First-principles data

r2SCAN+rVV10 predicts that the reaction SiH3* → SiH2* + H* (decomposition of an adsorbed fragment; the group's H moves to a surface Si atom that is bonded to its site) at the two atoms of one dimer (Si-SiH3 and bare Si) on otherwise H-passivated 3C-SiC(001)-2×1 (1.52 nm² cell) has a d(H–Si) at the TS (bond formed) of 1.77 angstrom, a d(Si–H) at the TS (bond cleaved) of 1.78 angstrom and a lower bound on ν‡ (imaginary mode, absolute value) of 1134 cm-1.